DFT results

[r²SCAN] aluminium (Al) (Fm-3m, #225), cleavage fracture on a (111) plane decorated with Zr_Al substitutional defects, 1 Zr per 4 primitive in-plane unit cells (planar density 3.63 × 10¹⁴ cm⁻²), electrically neutral cell, cleaved between layers initially 2.30 Å apart, Zr on the relaxed fracture surface: QTAIM atomic charge q(Zr) = 0.85 e, closest Zr-Al contact = 2.819 Å, vertical position of Zr with respect to the outermost host atom (positive outward) = -0.27 Å
[r2SCAN on r2SCAN+rVV10 geometries] hydroxylated monoclinic ZrO2(-111) surface (4.5 bridging OH/nm²), Zr atom (in C5H6OZr; bonded to O and 5 C, and to 3 O of the surface) of the adsorbed product of the step (O)2Zr(C5H5)(NMe2)* + H2O → (O)2Zr(C5H5)(OH)* + HNMe2 (earlier: ZrCp(NMe2)3 binds at O-H and loses NMe2 as HNMe2, then the grafted group loses NMe2 as HNMe2 to another O-H), surface coverage 0.75 nm⁻² (remark: the product may have lower forms): Q_Bader of Zr (ground state) = 2.45 e, Bader charge of Zr with the core hole (hole charge included) = 2.42 e, Bader electrons gained by the adsorbate upon core-hole creation (overestimates the charge transfer) = 0.56
[r²SCAN] Ru (P63/mmc), Zr on Ru's site at the top of the slip by 1/3[-12-10] on (10-10): QTAIM charge of Zr in the site adjacent to the fault plane = 1.62 e, d_min(Zr–X) at the site nearest the fault plane, X = any neighboring atom = 2.566 Å, Q_Bader(Zr), far from the fault = 1.57 e, d_NN(Zr) far from the fault = 2.705 Å, relaxation volume far from the fault = 6.9 Å^3
[r²SCAN] gallium(III) nitride (GaN) (F-43m, #216), Zr substituting for Ga at an intrinsic stacking fault (ISF) on (111), q = +1: QTAIM charge of Zr in the site adjacent to the fault plane = 2.32 e, d_min(Zr–X) at the site nearest the fault plane, X = any neighboring atom = 2.054 Å, Q_Bader(Zr), far from the fault = 2.30 e, d_NN(Zr) far from the fault = 2.052 Å
[r²SCAN] an extra Zr atom in amorphous Ta4N5, relaxed from the largest voids, mean over sites (remark: a learned potential made the glass): Q_B(Zr), relaxed site = 1.97 e, volume enclosed by the zero-flux surfaces around Zr at its equilibrium site = 11.9 Å^3, magnetic moment of Zr at rest (not at a saddle point) = 0.0 μB, nearest-neighbor distance of Zr in the relaxed structure = 2.16 Å
[r2SCAN on r2SCAN+rVV10 geometries] pristine (0001) facet of α-phase Al2O3, Zr atom (in C6H18N3Zr; bonded to 3 N, and to 3 O of the surface) of reacted ZrCp(NMe2)3 (split into C6H18N3Zr (on Al and O) and C5H5 (on Al)), surface coverage 0.73 nm⁻² (remark: other products may be lower): Q_Bader of Zr (ground state) = 2.50 e
[r2SCAN on r2SCAN+rVV10 geometries] Si(100)-(2×1), with one NH2 and one H on each dimer, and every NH2 on the same side of the row, Zr atom (bonded to 4 Cl, and to 2 N of the surface) of intact adsorbed ZrCl4, coverage 0.85 per nm²: Q_Bader of Zr (ground state) = 2.41 e
[r2SCAN on r2SCAN+rVV10 geometries] bare MgO(100), Zr atom (bonded to 4 N, and to O of the surface) of intact adsorbed Zr(NEtMe)4, coverage 0.71 per nm²: Q_Bader of Zr (ground state) = 2.39 e, Bader charge of Zr with the core hole (hole charge included) = 2.29 e, Bader electrons gained by the adsorbate upon core-hole creation (overestimates the charge transfer) = 0.21
[r²SCAN] zirconium orthosilicate (ZrSiO4) (I41/amd, #141), Zr-site vacancy, charge -2, atom: Zr with 7 O at 1.96 to 2.24 Å, 3.6 Å from the defect: QTAIM atomic charge of Zr in the ground state = 2.72 e, Zr Bader charge variation ΔQ with respect to the perfect lattice = -0.03 e
[r2SCAN (VASP)] GaAs (F-43m), Zr on Ga's site at the extrinsic stacking fault on (111), charge +1: QTAIM charge of Zr in the site adjacent to the fault plane = 1.8 e, minimum Zr–As separation for the site nearest the fault plane = 2.595 Å, off-center displacement of Zr at the site closest to the fault plane = 0.09 Å, Q_Bader(Zr), far from the fault = 1.7 e, shortest Zr–As bond length far from the fault = 2.593 Å, off-site shift Δr(Zr) at a site remote from the fault = 0.00 Å
[r2SCAN+rVV10] one Zr atom on free-standing monolayer h-BN with a 21.8° tilt boundary of pentagons and heptagons, with B-B bonds, where it lands from below: Bader effective charge of Zr, positive for electron loss = 0.83 e, local magnetic moment on the Zr atom from Hirshfeld partitioning = 1.73 μB, net spin moment = 2 μB, shortest Zr–B distance d_min = 2.33 Å, shortest Zr–N distance d_min = 2.42 Å
[r²SCAN] HfZrO4 (Pc), F on O's site, polar orthorhombic phase, Hf and Zr in alternate (001) planes, charge -1, on the O site with 2 Zr at 2.03 to 2.16 Å and 1 Hf at 2.13 Å, atom: Zr with 6 O at 2.09 to 2.51 Å and 1 F at 2.21 Å, 2.2 Å from the defect: QTAIM atomic charge of Zr in the ground state = 2.23 e, Zr Bader charge variation ΔQ with respect to the perfect lattice = -0.44 e
[r2SCAN+rVV10] one Zr atom on free-standing graphene with a single C vacancy whose 3 rim atoms are replaced by N, where it lands: Bader effective charge of Zr, positive for electron loss = 1.78 e, shortest Zr–N distance d_min = 2.07 Å, shortest Zr–C distance d_min = 2.34 Å
[r²SCAN] stack of ZrO2 (monoclinic, (010) orientation) between TiN(001) electrodes with its oxygen content raised by 5.5 atoms/nm², Zr atom (bonded to 6 O at 1.95 to 2.18 Å; 3.1 Å into the monoclinic ZrO2(010) from the electrode's outer plane) in a stack (remark: one small model of the interface): topological (Bader) charge of Zr in the ground state = 2.67 e, number of electrons gained by the core-ionized atom in bands within ~1 eV of E_F = 0.40
[r2SCAN on r2SCAN+rVV10 geometries] NH2/NH-terminated β-Si3N4(0001) with 6.0 NH2 nm⁻² and 6.0 NH nm⁻², Zr atom (in Cl3Zr; bonded to 3 Cl, and to 4 N of the surface) of the adsorbed product of the step N-H* + ZrCl4 → N-ZrCl3* + HCl, surface coverage 0.67 nm⁻² (remark: the product may have lower forms; less sure, as electrons probably drifted into a level that the hole pulls down): Bader charge of Zr with the core hole (hole charge included) = 2.34 e, Bader electrons gained by the adsorbate upon core-hole creation (overestimates the charge transfer) = 0.63
[r²SCAN] tantalum metal (Ta) (Im-3m, #229), Zr solute atom at an Ta lattice site, coherent TB on (112),, after shear displacement parallel to the boundary plane, starting from the ideal structure: QTAIM charge of Zr in the site adjacent to the fault plane = 0.96 e, d_min(Zr–X) at the site nearest the fault plane, X = any neighboring atom = 2.853 Å, Q_Bader(Zr), far from the fault = 0.95 e, d_NN(Zr) far from the fault = 2.916 Å, relaxation volume far from the fault = 4.0 Å^3
[r²SCAN] o-phase Hf0.5Zr0.5O2 with W(001) top and bottom electrodes, Zr atom (bonded to 7 O at 2.04 to 2.23 Å; 5.1 Å into the orthorhombic Hf0.5Zr0.5O2 from the electrode's outer plane that the polarization points towards) in a stack (remark: one small model of the interface): topological (Bader) charge of Zr in the ground state = 2.66 e
[r²SCAN] copper (Cu) (Fm-3m, #225), cleavage fracture on a (111) plane decorated with Zr_Cu substitutional defects, Zr in the uncleaved crystal, Zr areal density 4.52 nm⁻², i.e. 1 per 4 primitive 2D cells, uncharged cell, interlayer spacing 2.06 Å at the cut: QTAIM atomic charge q(Zr) = 1.42 e, closest Zr-Cu contact = 2.527 Å, expansion perpendicular to the sheet = 0.30 Å
[r²SCAN] an extra Zr atom in amorphous TiN, relaxed from the largest voids, mean over sites (remark: a learned potential made the glass): Bader partial charge of zirconium at the transition state of the lowest-activation-energy hop = 1.75 e, V_B(Zr) at the TS of the lowest-E_a hop = 13.4 Å^3, Zr magnetic moment at the saddle point of the easiest hop = 0.0 μB, nearest-neighbour distance of Zr at the saddle point of the lowest-barrier hop = 2.11 Å
[r2SCAN on r2SCAN+rVV10 geometries] α-cristobalite SiO2(101) with 4.9 single silanols per nm², Zr atom (bonded to 4 I, and to O of the surface) of intact adsorbed ZrI4, coverage 0.61 per nm²: Q_Bader of Zr (ground state) = 2.03 e, Bader charge of Zr with the core hole (hole charge included) = 1.77 e, Bader electrons gained by the adsorbate upon core-hole creation (overestimates the charge transfer) = 0.10